Calculated properties

r²SCAN gives MnAu8 [I4/mmm] a volume per atom of 17.3 Å3/atom.

r²SCAN gives BaMg3Ga2 [C2/m] (remark: metallic, and in good metals electrons carry most of the heat) a bulk-to-shear modulus ratio of 1.62, a longitudinal sound velocity of 4.35 km/s, a sound velocity vT (shear mode) of 2.53 km/s, an average sound velocity of 2.81 km/s, a Debye temperature θD of 284 K and a minimum lattice thermal conductivity of 0.60 W m-1 K-1.

r²SCAN gives ZrTiNb4 [P2/m] a ρλ product along the least favorable axis of 10.2 ×10⁻¹⁶ Ω m².

r²SCAN predicts that WCr8 [I4/mmm] has a plasma frequency of 2.76 eV, a root-mean-square Fermi velocity of 5.03 ×10⁵ m/s, a ρ·λ of 33.6 ×10⁻¹⁶ Ω m², a smallest intraband plasma frequency of 2.70 eV, a maximum plasma frequency of 2.89 eV and an electrical resistivity times electron mean free path (ρ·λ) for transport along the best axis of 29.7 ×10⁻¹⁶ Ω m².

r²SCAN gives Mg2Ir2In [Immm] an avg. Bader vol. (Mg) of 5.9 Å^3, an avg. Bader vol. (Ir) of 29.5 Å^3 and an avg. Bader vol. (In) of 19.4 Å^3.

r2SCAN+U gives KUNb6Cl18 [R3] a volume per atom of 25.6 Å3/atom.

r²SCAN gives Ca4Ag2AuIn [R-3m] a real part of the dielectric function at 633 nm of -6.4 and an imaginary part of the dielectric function at 633 nm of 4.2.

r²SCAN gives Sr2AgAu3In4 [P-4m2] a plasma frequency of 4.98 eV, a root-mean-square Fermi velocity of 7.23 ×10⁵ m/s, a ρ·λ of 14.9 ×10⁻¹⁶ Ω m², a smallest intraband plasma frequency of 3.45 eV, a maximum plasma frequency of 5.59 eV and an electrical resistivity times electron mean free path (ρ·λ) for transport along the best axis of 11.7 ×10⁻¹⁶ Ω m².

r²SCAN predicts that Cu6GaO8 [Fm-3m] has a plasma frequency of 0.59 eV, a root-mean-square Fermi velocity of 1.98 ×10⁵ m/s, a ρ·λ of 311 ×10⁻¹⁶ Ω m² and a current spin polarisation P of -99 %.

r²SCAN gives Y5Mg4Ag [P4/mmm] an Y 4d PDOS at EF (states/eV/Y atom) of 1.21 and an Ag 4d PDOS at EF (states/eV/Ag atom) of 0.055.

r2SCAN+rVV10 shifted to the HSE06 gap predicts that C11H9BrO4 [P21] has a n (λ = 589 nm, E at 20° to a) of 1.66, a RI at 589 nm (along b) of 1.87 and a refractive index at 589 nm at 26° to the c axis of 2.56.

r²SCAN predicts that YWN3 [P21/m] has a rate of change of the band gap with pressure of -49.5 meV/GPa, a computed band gap volume deformation potential of 4.75 eV, a computed aV (lowest direct gap) of 4.86 eV and a bulk modulus of 95.9 GPa.

r²SCAN predicts that Pr2(HPO3)3·H2O [P21/c] has an elastic stiffness C11 of 93.0 GPa, an elastic stiffness C12 of 31.3 GPa, an elastic stiffness C13 of 37.9 GPa, an elastic stiffness C22 of 63.5 GPa, an elastic stiffness C23 of 44.1 GPa and an elastic stiffness C33 of 124 GPa.

r²SCAN predicts that Ag2IrF7 [C2/c] has a me*[010] of 2.1 mₑ, an effective mass of conduction electrons along a direction inclined 4° to the reciprocal lattice vector a* of 7.5 mₑ and an effective mass mn* for electrons 4° away from the c axis of 43 mₑ.

r2SCAN+U shifted to the HSE06 gap gives Mn2SnO4 [Imma] a computed excess of the optical onset over the energy gap of 1.33 eV, a photon energy at which the direct absorption coefficient reaches 10 μm⁻¹ of 5.01 eV, a 589 nm absorption coefficient due to k-conserving transitions of 0.14 per μm and an ideal solar conversion efficiency of a 0.5 micron thick PV cell without phonon-assisted absorption of 6.2 %.

r2SCAN shifted to the HSE06 gap gives RbK2GeF8 [P2/m] a RI at 589 nm (along b) of 1.39, a n(589 nm) nearly ⊥ ab of 1.39 and a n (λ = 589 nm, E at 5° to a) of 1.54.

r²SCAN predicts that La2SeF4 [R-3m] has a La 5d electron count per atom (filled states) of 1.1, an occupied La 5d band centre relative to the VBM of -4.14 eV, a La 4f electron count per atom (filled states) of 0.2, an occupied La 4f band centre relative to the VBM of -3.49 eV, a Se 4p electron count per atom (filled states) of 4.7 and an occupied Se 4p band centre relative to the VBM of -0.92 eV.

r²SCAN predicts that MnPd3 [Fm-3m] has an enthalpy of formation of -0.29 eV atom⁻¹.

r2SCAN+rVV10 predicts that AlGeSe3 [P-31m] has a volume per atom of 23.5 Å3/atom.

r2SCAN+rVV10 gives K4CdBr6 [R-3c] a computed lowest direct bandgap of 3.99 eV.

r²SCAN predicts that La2Pt2Ge [Immm] has a real part of the dielectric function at 633 nm of 4.8 and an imaginary part of the dielectric function at 633 nm of 21.

r²SCAN gives Ba3Mg [Cmcm] a g(EF) of 0.84 per eV per atom.

HSE06 gives C13H12ClNO [P21] a computed lowest direct bandgap of 2.86 eV and a computed band gap including spin-orbit coupling of 2.77 eV.

r2SCAN+rVV10 predicts that La3Se2S [P-3m1] has a shear modulus of 37.0 GPa, a modulus of elasticity of 96.1 GPa, a Poisson's ratio σ of 0.30, a mass density of 6.19 g cm⁻³, a bulk modulus of 79.5 GPa and a universal anisotropy index A^U of 3.3.